LDA predicts that a nanosheet of ZrHfSe4 (remark: doubtful: it includes the strain energy of another functional's geometry) has a formation energy of -1.29 eV per atom.